r²SCAN with semicore states predicts that an O atom (bonded to 4 In at 2.15 to 2.26 Å) in amorphous ternary oxide containing indium and zinc in a mole ratio of 5 to 1 (quenched, defect-free, sample ID 2) (remark: such values missed their lab check; a learned potential made the glass; the sign means little, as η is near 1) has a NQCC C_Q for ¹⁷O of -1.75 MHz. ωB97M-V without VV10//ωB97X-D3(BJ) gives gaseous HfCl(NMe2) (name: chloro(dimethylamido)hafnium) (remark: the spin-orbit correction may lower a closed shell slightly too much) a dipole moment μ of 3.59 D. ωB97M-V/SMD//B3LYP-D4 predicts that the aqueous cleavage of the Si-O bond of Si(OH)3-OHf(OH)3 (a cluster model of a silicate of Hf) by HF (3 further explicit waters, etchant at 1 mol/L, associative path) (remark: this method missed its lab check; includes the metal's uptake of water; the metal may hold too few waters; forms with a further bridge, which can be much lower, were left out) has a ΔG of the reactant complex vs. separated reactants (25 °C) of -62.3 kJ mol⁻¹, a relative Gibbs energy of TS1 (Si-F formation, 25 °C, separated reactants taken as zero) of -21.0 kJ mol⁻¹, a free energy of intermediate 1 (adduct) at 25 °C with respect to the separated reactants of -28.9 kJ mol⁻¹, a Gibbs free energy of TS2 (2 H transfers) relative to the separated reactants at 25 °C of 1.3 kJ mol⁻¹, a G(INT2, adduct) − G(separated reactants) at 25 °C of -44.8 kJ mol⁻¹ and a ΔG(separated reactants → Si-O cleavage TS3) at 25 °C of -15.9 kJ mol⁻¹. r²SCAN+rVV10 gives the antipolar Pbca phase of Hf₀.₅Zr₀.₅O₂ with 6.25% Si substitution on the cation sublattice (lattice-matched to the polar phase's (001) plane under -1% biaxial strain, own minimum-energy orientation, cation disorder from a single Hf₁₅Zr₁₅Si₂O₆₄ SQS) (remark: not checked against measurements; the monoclinic phase is strongly distorted) a total energy referenced to the monoclinic film of 28.0 meV per formula unit. rev-vdW-DF2 predicts that the reaction Al(N(CH3)2)3F* → Al(N(CH3)2)2F* + N(CH3)2* on Al-terminated γ-TiAl(110) has an Al-N bond length in the transition state (breaking bond) of 2.83 Å, a rigid-slab imaginary frequency at the first-order saddle point, given as a positive number of 93 cm⁻¹, a Bader charge on the adsorbate in the transition state (net) of -1.57 e and an E_ZPE(TS) − E_ZPE(IS) of -0.07 eV. r²SCAN+rVV10 predicts that a free-standing (100) film of 6 cation layers cut from monoclinic (P21/c) Hf0.5Zr0.5O2 (Hf and Zr in alternate planes, 1×2 cell, bare) (remark: not checked against measurements) has an out-of-plane distance between metal-ion layers 1 and 2, numbered from each free surface and averaged over the two of 2.203 Å, an out-of-plane distance between metal-ion layers 2 and 3, numbered from each free surface and averaged over the two of 2.798 Å and an out-of-plane distance between metal-ion layers 3 and 4, numbered from each free surface and averaged over the two of 2.245 Å. r2SCAN meta-GGA predicts that an O atom (bonded to 1 In and 2 Zn; 2.97 Å from the defect) at an O vacancy holding two H (charge +2; as one H on metal and a hydroxyl; the missing O was bonded to 2 In and 1 Ga; nearest metals Ga at 1.8 Å, In at 2.1 Å, In at 3.0 Å, Ga at 3.7 Å and Ga at 3.7 Å) in amorphous InGaZnO4 (remark: such values missed their lab check; a learned potential made the glass) has a NQCC C_Q for ¹⁷O of 4.47 MHz and an asymmetry parameter of the nuclear quadrupole interaction of 0.12. PBEsol at r²SCAN's lattice gives the complex formed by a C-for-O substitution and Li in an interstitial position in α-quartz SiO₂ (q = -1, point group C1) an average C–Si bond length over 3 bonds to the defect C of 1.766 Å. DFT (PBEsol) predicts that a 5-atom Pt cluster on bare monoclinic HfO2(-111) (lowest form found, unreacted with the surface) (remark: the same calculation in r2SCAN+rVV10 missed its lab check) has an excess energy per atom relative to the bulk metal of 1.68 eV and a splitting energy into 3-atom + 2-atom adsorbed clusters of 2.23 eV. B3LYP-D4/C-PCM with no outer waters predicts that the aqueous [Au(NH₃)(OH)(H₂O)₂]²⁺ ion (S = 0 state in square-planar geometry) has a d(O–H) of the most positively charged hydrogen of 0.978 Å, a zero-point vibrational energy (ZPVE) of 274.9 kJ mol⁻¹ and a CN_Au of 4. HISS predicts that a peroxide defect formed by hole self-trapping (charge state +2) in amorphous In-Ga-Zn-O (In:Ga:Zn = 5:1:6) (on atoms within a few Å of an O site at the top of the valence band, originally bonded to Zn at 1.89 Å, Zn at 1.93 Å, Zn at 1.95 Å, Zn at 2.04 Å, Fermi level at the conduction band minimum, against the perfect film) (remark: a learned potential made the glass; not checked against measurements, and a related check on crystals missed; one site in one model) has an E_f (q = +2) of 3.70 eV. r²SCAN with semicore states predicts that an In atom (bonded to 5 O at 2.02 to 2.21 Å) in amorphous In2O3 (defect-free, quenched sample 1) (remark: such values missed their lab check, which had only other elements; a learned potential made the glass) has a C_Q (e²qQ/h) of ¹¹⁵In of 211 MHz. harmonic transition-state theory on RPBE//rev-vdW-DF2 gives the decomposition of chemisorbed or physisorbed SiFI to surface-bound SiF and I on Co/Si-terminated CoSi(100) a log10 of the forward rate constant in s⁻¹ at 200 °C of 10.0, a log10 of the forward rate constant in s⁻¹ at 300 °C of 10.5, a log10 of the forward rate constant in s⁻¹ at 400 °C of 10.8 and a base-10 logarithm of the per-site reverse rate constant in s⁻¹ at 300 °C and unit coverages of 11.8. PBE0-D3(BJ)//ωB97X-D3(BJ) predicts that the gas-phase dissociative ionization e⁻ + PH2I → PHI + H⁺ + 2 e⁻ (remark: not checked against measurements) has a minimum energy thermochemically required for the reaction at 0 K of 16.76 eV. CCSD(T)//ωB97X-D3(BJ) gives OH⁻ formation from MoOCl(OH) by gas-phase DEA with loss of neutral MoOCl (remark: not checked against measurements; some of this molecule's thresholds have a large triples correction) a minimum energy thermochemically required for the reaction at 0 K of 2.77 eV. BEEF-vdW on rescaled rev-vdW-DF2 geometries gives Pt in place of one Al atom in the top plane of the Al(111) surface (remark: the same calculation in rev-vdW-DF2 missed its lab check on pure metals) an E_sub (Pt replacing Al, solid Pt and Al as references) of -1.81 eV. vdW-DF2 predicts that Hf(OiPr)4 adsorbed on TiN(111), with a full layer of O in the places of the next N (undissociated, 0.68 molecules/nm²) (remark: not checked against measurements; an idealized termination; counts from the monomer, though the vapour can be largely dimers; at best metastable, as a reacted form is lower in r2SCAN+rVV10; a bond of the surface opens) has a ΔE_ads (negative means binding) of -2.39 eV. DFT (PBEsol) predicts that Hf₅Sn₃ (#193) (r2SCAN-relaxed structure) has an average Fermi velocity of 3.67 ×10⁵ m/s. r²SCAN on HSE06 geometries predicts that the complex formed by a Ge-for-Al substitution and H in an interstitial position in sapphire (Al₂O₃) (charge +1, spin 1/2, about C1 symmetry, nucleus: O with 1 H at 0.99 Å and 3 Al at 1.90 to 2.08 Å, 2.45 Å from the atom with the most spin) (remark: this charge is never the stable one; in a test radical the isotropic part was over 25% off the all-electron value) has an isotropic hyperfine parameter a for ¹⁷O of -90.7 MHz and a ¹⁷O dipolar hyperfine coupling T (A∥ = a_iso + 2T) of -3.20 MHz. TASK on r²SCAN geometries gives Ga-doped 3C-SiC (F-43m) with 6.25% of the Si sites substituted (3.0×10²¹ cm⁻³) (neutral dopants in a periodic supercell, undoped r2SCAN lattice parameters, without SOC) (remark: not checked against measurements) a doping-induced valence band edge shift (aligned at the host cores) of 0.198 eV, a Bloch spectral weight of the VB edge of 87 %, a proportion of the VBM wavefunction residing on Ga of 5.8 %, a conduction-band shift ΔEc relative to the undoped crystal, aligned at the host cores of 0.213 eV, an unfolded spectral weight of the conduction band minimum of 97 % and a CBM weight on Ga of 4.6 %. scalar-relativistic r²SCAN gives an isolated pair of neutral Ca and Ba atoms (lowest electronic state found, head-on collision, by centre-of-mass energy) (remark: not checked against measurements) a r_min(E = 1 eV) of 2.505 Å, a r_min(E = 3 eV) of 2.209 Å, a r_min(E = 10 eV) of 1.861 Å, a r_min(E = 30 eV) of 1.526 Å, a r_min(E = 100 eV) of 1.167 Å and a r_min(E = 300 eV) of 0.876 Å. r²SCAN+rVV10 gives the etch step (*Si)3SiH + H(g) → (*Si)2SiH2 + *Si• (H• breaking the Si-Si back bond) on Si(111), with one H on each top Si atom (1.15 nm² cell) a zero-point correction to ΔEr, infinitely separated reactants to product of 0.19 eV. B3LYP-D4/C-PCM with no outer waters predicts that [Pb(NH₃)(OH)(H₂O)₂]⁺ in aqueous solution (distorted seesaw, singlet) has a d(O–H) of the most positively charged hydrogen of 0.971 Å, a zero-point vibrational energy (ZPVE) of 250.3 kJ mol⁻¹ and a CN_Pb of 4. a collision-limit estimate on r²SCAN-D4//PBE0-D3(BJ) with Lindemann falloff gives the gas-phase reaction CH3CH(CH3)NC(CH3)NC(CH3)CH3 → CH3C(CH3)NC(CH3)N + CH3CHCH3 (remark: not checked against measurements) a decadic logarithm of the maximum rate coefficient in s⁻¹ at 300 °C in 100 Pa of N₂ of -5.0. r²SCAN (VASP) predicts that Ru substituting for Al at the (111) antiphase boundary in Al₃Sc (#221) (displacement vector 1/2[11̄0]) (remark: not checked against measurements) has an E_seg at the site nearest the fault plane, negative for binding of 0.073 eV, a ΔE_seg (most favorable site near the fault, negative = segregation favored) of -0.326 eV and a change in the fault energy per 1% of sites (of the Al sites, estimated for a dilute random solution) of 2.5 mJ/m². HSE06 hybrid DFT predicts that Ta in an interstitial position in InAl₇N₈ (#8) (ordered alloy) (remark: a lower state may be missing; this method missed its lab check on levels) has an emission bandwidth at 300 K for hole capture by a center of charge +2 of 0.55 eV. scalar-relativistic r²SCAN predicts that an isolated pair of neutral Kr atoms (lowest electronic state found, classical scattering by the repulsive part of the potential, by centre-of-mass energy) (remark: this method missed its lab check on noble gases' repulsion below 80 eV) has a momentum transfer cross-section σmt at a collision energy of 100 eV of 5.17 Å², a momentum transfer cross-section σmt at a collision energy of 300 eV of 2.96 Å², a momentum transfer cross-section σmt at a collision energy of 1000 eV of 1.51 Å² and a momentum transfer cross-section σmt at a collision energy of 3000 eV of 0.789 Å². ωB97M-V//ωB97X-D3(BJ) gives the gas-phase dissociative electron attachment e⁻ + MoO(NMe2) → MoO⁻ + NMe2 (remark: not checked against measurements; a ground state's spin is unsure) a minimum energy thermochemically required for the reaction at 0 K of 2.38 eV. RPBE//rev-vdW-DF2 predicts that surface dissociation of HI* to H* + I* on Mo(110) precovered by iodine (6.2 atoms nm⁻²) (1.12 nm² surface supercell) (remark: the clean surface's value is doubtful) has a transition-state destabilization relative to the clean surface, both energies referenced to the gas (positive = less stable) of 1.03 eV. RPBE predicts that Ge (#227) (under equibiaxial tensile strain in the (111) plane, relaxed along the normal) (remark: not checked against measurements) has a theoretical biaxial strength at the first true-stress peak of 9.69 GPa and an engineering strain at the ideal biaxial strength of 18 %. rev-vdW-DF2 gives the Al(CH₃) adlayer on the Al-terminated Al₃Ta(110) surface (1.4 nm² surface supercell) a work function at a coverage of 12.2 per nm² of 3.93 eV. DFT-LDA gives t-HfO₂ (space group P42/nmc) with uncompensated vacancies on 1.56% of the O sublattice (in its most stable orientation for a coherent match to the (111) plane of the polar polymorph under 0% biaxial strain, Hf₃₂O₆₃ supercell) (remark: the same calculation in r2SCAN+rVV10 missed its lab check; functionals disagree widely) a tr(ε^S)/3 (static, relative) of 59.9, a static κ normal to the film at fixed strain, fourfold axis about 55° off the film normal of 61.9, a minimum principal static dielectric constant (clamped, constant strain) of 18.1, an ε2^S (static, ε1^S ≤ ε2^S ≤ ε3^S, principal values) of 74.6 and a largest principal low-frequency dielectric constant, clamped (fixed strain) of 87.1.